Calculated properties

1. reaction P(SH)2(g) + e⁻ → P(SH)⁺(g) + SH(g) + 2e⁻: CCSD(T)//ωB97X-D3(BJ) (remark: not checked against measurements) thermochemical onset at 0 K 10.96 eV
2. phosphorus at a Σ3 (112)[1-10] symmetrical tilt grain boundary in face-centered cubic rhodium, solute in interstitial positions, 5.65 per nm² of boundary area: LAK + Landauer transport (remark: the same calculation in r2SCAN missed its lab check on pure metals' clean boundaries; may not be converged) solute-induced increase in specific grain boundary resistance 0.141 fΩ m², specific resistance 0.489 fΩ m², average electron reflection coefficient 53.3 %, areal Landauer conductance 1.090 ×10¹⁵ S/m²
3. a free-standing (001) film of 6 cation layers cut from anatase (I41/amd) TiO2, 2×2 cell, with 1 H2O taken up on each face per 57 Å² cell: PBEsol on r²SCAN+rVV10 geometries (remark: not checked against measurements; these methods wrongly put other TiO2 phases below rutile) excess energy over bulk rutile (space group P42/mnm) and isolated H2O at 0 K 146.7 meV per cation, energy of the parent bulk crystal relative to bulk rutile (P42/mnm) -63.4 meV per cation
4. oxygen interstitial close to the amorphous HfO2/amorphous In3GaZn2O8 interface, 0.4 Å into the amorphous In3GaZn2O8 from interface 1, bonded to 1 Hf + 1 O + 2 Zn at charge 0, bonded to 2 In + 2 Zn at charge -2: r²SCAN (remark: one site in one model; the glass itself may hold the carrier; not converged with the cell's size; the same calculation in HSE06 missed its lab check) 0/-2 trap level above the valence band edge of amorphous In3GaZn2O8 0.56 eV
5. single H atom on a pristine freestanding h-BN monolayer: transition-state theory on HSE06-D3(BJ) on r²SCAN+rVV10 geometries (remark: not checked against measurements; bonds of the sheet break open; the atom probably desorbs more easily than it passes; rough, by a factor of ten or more; no tunnelling) common logarithm of the rate per second of passage over the barrier through the sheet, from where it lands, at 25 °C -46.0, common logarithm of the rate per second of passage over the barrier through the sheet, from where it lands, at 400 °C -14.1
6. BaPtSn3 (space group I4mm), r2SCAN structure: HSE06 G/A (ballistic) across (001) 0.285 ×10¹⁵ S/m², G/A (ballistic) across (100) 0.372 ×10¹⁵ S/m², G/A (ballistic) across (110) 0.370 ×10¹⁵ S/m², G/A (ballistic) across (101) 0.368 ×10¹⁵ S/m², G/A (ballistic) across (111) 0.368 ×10¹⁵ S/m²
7. hydroxylated monoclinic HfO2(-111), with 2.3 terminal OH and 2.3 bridging OH per nm², Hf atom (in C2H7HfNO; bonded to O and N, and to 3 O of the surface) of the adsorbed product of the step (O)2Hf(NMe2)2* + H2O → (O)2Hf(NMe2)(OH)* + HNMe2 (earlier: Hf(NMe2)4 binds at O-H and loses NMe2 as HNMe2, then the grafted group loses NMe2 as HNMe2 to another O-H), coverage 0.76 per nm²: PBEsol ΔSCF on r²SCAN+rVV10 geometries (remark: its lab check passed, but had no case like this; its calibration, in a metal, may not carry over; the product may have lower forms; less sure for a transition metal in a compound) Hf 4f7/2 core-electron binding energy (CEBE) from the adsorbate-free substrate's vacuum level on a scale anchored to one measured line 20.63 eV
8. the gas-phase dissociative electron attachment e⁻ + NiF3 → NiF2 + F⁻: CCSD(T)//ωB97X-D3(BJ) (remark: not checked against measurements) thermochemical onset at 0 K -1.59 eV
9. the gas-phase reaction Si(CH3)3(NHSi(CH3)3) + Si(NH2)(OSiH3)3 → Si(CH3)3(NHSi(OSiH3)3) + Si(CH3)3(NH2), second reactant: a molecular model of an amino group on oxide; surface modeled: silicon oxynitride: ωB97M-V//ωB97X-D3(BJ) Eckart tunneling coefficient of the highest-lying transition state at 100 °C 1, Eckart tunneling coefficient of the highest-lying transition state at 200 °C 1, Eckart tunneling coefficient of the highest-lying transition state at 300 °C 1, Eckart tunneling coefficient of the highest-lying transition state at 400 °C 1
10. neutral C atom interacting with a neutral O atom in vacuum, b = 0 trajectory on the lowest electronic state found, as a function of relative translational energy: scalar-relativistic ωB97M-V (remark: not checked against measurements) distance of closest approach at 1000 eV 0.2164 Å, distance of closest approach at 3000 eV 0.1175 Å
11. AlN(0001), with three F for every four top Al atoms, surface Al atom (bonded to 3 N, and to C of the adsorbate; 1.7 Å below the adsorbate-free surface's top heavy atom) beside reacted AlMe2Cl (split into C2H6Al (on Al and F) and Cl (on Al)), coverage 1.00 per nm²: PBEsol ΔSCF on r²SCAN+rVV10 geometries (remark: its lab check passed, but had no case like this; the slab has an unscreened polarization field; the slab's own field lowers the top's lines by roughly 0.55 eV against the substrate's; its calibration, in a metal, may not carry over; other products may be lower) Al 2p3/2 core-electron binding energy (CEBE) from the adsorbate-free substrate's vacuum level on a scale anchored to one measured line 79.91 eV
12. reaction SbCl2(g) → SbCl(g) + Cl(g): PBE0-D3(BJ)//ωB97X-D3(BJ) (remark: not checked against measurements) BDE(0 K) 3.24 eV
13. indium gallium zinc oxide InGaZnO4 (space group P2/m), substitutional manganese impurity at the gallium site, ordered cation arrangement, most stable geometry at each charge q: DD-r²SCAN (remark: not checked against measurements) acceptor level (0/-) above E_v 3.35 eV, shift per unit pressure of the (0/-1) defect level measured from the valence band edge, E_T − E_V 28 meV/GPa, pressure coefficient of E_C − ε(0/-1) -5 meV/GPa
14. gas-phase reaction Ca(iPr-fmd)2 → Ca(iPr-fmd) + iPr-fmd, iPr-fmd: N,N'-diisopropylformamidinato: a collision-limit estimate on PBE0-D3(BJ) (remark: not checked against measurements) maximum possible log10 k∞ at 200 °C, k∞ in s⁻¹ -26.6, maximum possible log10 k∞ at 300 °C, k∞ in s⁻¹ -18.3, maximum possible log10 k∞ at 400 °C, k∞ in s⁻¹ -12.4
15. bare β-Si3N4(0001), C atom (in C3H9Si; bonded to 3 H and Si; C-Si 1.87 Å) of the adsorbed product of the step SiMe3(NMe2) → SiMe3* + NMe2*, coverage 0.67 per nm²: r²SCAN ΔSCF on r²SCAN+rVV10 geometries (remark: its lab check passed, but had no case like this; the surface is metastable, as it has a lower form; the product may have lower forms) C 1s core-electron binding energy (CEBE) from the adsorbate-free substrate's vacuum level on a scale anchored to one measured line 289.77 eV
16. a free-standing (-111) film of 4 cation layers cut from monoclinic (P21/c) ZrO2, bare: r²SCAN+rVV10 (remark: not checked against measurements) cation Bader charge averaged over cation layer 1 on both sides (layer 1 = outermost) 2.64 e, cation Bader charge averaged over cation layer 2 on both sides (layer 1 = outermost) 2.68 e
17. CH3CH(OH)CH2NCH2(ads) → CH3CH(O)CH2NCH2(ads) + H(ads) on Ni-terminated δ-Ni2Si(100) (axes b < a < c): harmonic transition-state theory on optB88-vdW//rev-vdW-DF2 (remark: the same calculation in rev-vdW-DF2 missed its lab check on barriers) log10 of the forward rate constant in s⁻¹ at 200 °C 4.0, log10 of the forward rate constant in s⁻¹ at 300 °C 5.3, log10 of the forward rate constant in s⁻¹ at 400 °C 6.3, log₁₀(k_−1/s⁻¹), reverse step, per site with θ = 1 for each reacting adsorbate, T = 300 °C 0.5, common logarithm of the reaction probability per molecule striking the surface from the gas at 300 °C 0.0
18. C dangling bond back-bonded to three Si atoms near the interface of SiO2 on the polar (0001) and (000-1) faces of 4H-SiC, 0.8 Å into the 4H-SiC from interface 2, the C face, (000-1), of 4H-SiC against SiO2, total charge 0, reaction: among the atoms of C• + HCl, a step that breaks Cl-H and forms Si-Cl and O-H: r²SCAN+rVV10 (remark: one path at one site in one model; not checked against measurements) energy difference between final and initial states, E_f − E_i 1.26 eV
19. methylated amorphous SiO2 (a model of SiOCH), with 2.8 Si-CH3 and 1.4 OH per nm², reaction O-H* + butanal → O-(butanal·H)*, 1.45 nm² cell, gas at 10 Pa: transition-state theory on HSE06-D3(BJ)//r²SCAN+rVV10 (remark: r2SCAN+rVV10 missed its lab check on sticking probabilities; one patch of a glass that a learned potential made; the product can fall back, so it assumes a further step that takes 1 s; the slab may have a lower form) log10(net TOF / s⁻¹) at 150 °C, without competing reactions -13.0, log10(net TOF / s⁻¹) at 250 °C, without competing reactions -10.7, log10(net TOF / s⁻¹) at 350 °C, without competing reactions -9.2, log10(net TOF / s⁻¹) at 450 °C, without competing reactions -9.1
20. Si(110), with one H on each top Si atom, reaction Si-H* + AsH3 → Si-AsH2* + H2, 1.25 nm² cell, gas at 10 Pa: transition-state theory on optB88-vdW//r²SCAN+rVV10 (remark: not checked against measurements) log10 of the desorption rate constant of the gaseous product in s⁻¹ at 250 °C 11.9
21. amorphous 2:1:1 indium-gallium-zinc oxide, O atom (bonded to 1 In and 2 Ga at 1.83 to 2.23 Å), pristine, quenched model 3: HSE06 on r²SCAN geometries (remark: such values missed their lab check; a learned potential made the glass) nuclear quadrupole coupling constant C_Q of ¹⁷O 5.92 MHz
22. MoF6* on C2H5-precovered Mo(110), 3.6 C2H5 nm⁻², supercell area of 1.12 nm²: optB88-vdW//rev-vdW-DF2 (remark: the same calculation in rev-vdW-DF2 missed its lab check on clean surfaces; the layer rearranges into a higher form than its reference, and a lower one may exist; it binds differently on the clean surface) coverage-induced change in adsorption energy from the clean surface (positive if weaker) -0.55 eV
23. gaseous La(NH2)2⁻, singlet, anion of: diamidolanthanum: ωB97X-D3(BJ) La–N distance (center to ligand) 2.317 Å, angle subtended at La by two N atoms 115 degrees
24. gas-phase fragmentation of the SnBrI⁻ anion to I⁻ and neutral SnBr: ωB97M-V//ωB97X-D3(BJ) (remark: not checked against measurements) reaction energy for dissociation at 0 K 1.48 eV